Simulation summary

SrCu2Zn [R-3m] by r²SCAN => principal EFG component Vzz at the Sr site -6.99 ×10²¹ V/m², EFG asymmetry parameter η at the Sr site 0.00, magnitude of the Sr quadrupole coupling constant 51.5 MHz, highest NQR transition frequency for Sr 8.59 MHz, principal EFG component Vzz at the Cu site 6.18 ×10²¹ V/m², EFG asymmetry parameter η at the Cu site 0.00